Calculated properties

formula; symmetry; case; theory; theoretical band gap [eV]
CdZn7Se2Te6; Pmm2; (010) biaxial strain, ε = -0.8%; HSE06; 1.9